First-principles data

Ag2S (space group #19), (001) surface plane, 10.6 Å thick by HSE06 → calculated smallest direct gap 0.933 eV; vs experiment: bulk Ag2S (monoclinic, P21/c): band gap = 1.0 eV
YNiO3 (space group R-3c), neutral Ni-on-Y antisite, 40-atom cell by HSE12s (remark: doubtful) → net spin moment of the cell 5 μB, largest spin moment on one atom 1.841 μB
AlB2-type NbB2 (space group #191), Cd-on-Nb substitution, 1 out of 8 by r2SCAN → density of states within about 0.4 eV of the Fermi level 0.323 states/eV per atom
ZrSnO4 (space group I41md) by HSE06 → energy of formation -2.64 eV/atom